Computed values

## ScHgZnAl (F-43m)
PET-OMAD-S (machine-learned potential) results
wavenumber of the lowest-lying optical phonon at the Brillouin zone centre (negative if imaginary): 112.6 cm⁻¹

## SbTeS2 (P1), same cell size and shape as AsTeS2
rVV10 results
wavenumber of the lowest-lying optical phonon at the Brillouin zone centre (negative if imaginary): 41.98 cm⁻¹

## ordered Mg0.5Cd0.25Zn0.25Se (I-42m)
PET-OMAD-S+D3(BJ) (machine-learned potential) results
elastic constant C44: 20.59 GPa
ν_H: 0.375
v_L (polycrystal): 4.040 km/s
transverse acoustic velocity v_T in polycrystalline form: 1.808 km/s
Debye temperature Θ_D from the average sound velocity: 208.3 K

## TaIrRhZn (I-4m2), +1.5% axial strain in the [001] direction
LDA results
near-Fermi-level density of states (DOS, window half-width ≈ 0.2 eV): 0.320 states/eV per atom
Fermi velocity averaged over the Fermi surface: 6.994 10⁵ m/s
elastic strain energy: 1.805 meV/atom
uniaxial stress (tension positive): 2.497 GPa

## Ir5Cu (P4/mmm)
SevenNet-l3i5 (machine-learned potential) results
elastic constant C44: 139.0 GPa
ν_H: 0.349
v_L (polycrystal): 4.670 km/s
transverse acoustic velocity v_T in polycrystalline form: 2.247 km/s
Debye temperature Θ_D from the average sound velocity: 311.6 K

## Mg2Cd3ZnSe6 (P-4m2)
r2SCAN results
wavenumber of the lowest-lying optical phonon at the Brillouin zone centre (negative if imaginary): 33.60 cm⁻¹
direction-averaged lattice contribution to the thermal conductivity at room temperature: 6.162 W/m·K
lattice contribution to the thermal conductivity normal to the c axis at room temperature: 6.923 W/m·K
κ_ph ∥ c at room temperature: 4.640 W/m·K
direction-averaged lattice contribution to the thermal conductivity at room temperature with every element isotopically pure: 6.335 W/m·K

## ordered GaTe0.5Se0.5 (P-6m2), +1.2% axial strain in the [11-20] direction
r²SCAN+D3(BJ) results
wavenumber of the lowest-lying optical phonon at the Brillouin zone centre (negative if imaginary): 18.15 cm⁻¹

## Hf3STe3Se2 (P1)
r²SCAN+D3(BJ) results
wavenumber of the lowest-lying optical phonon at the Brillouin zone centre (negative if imaginary): 57.81 cm⁻¹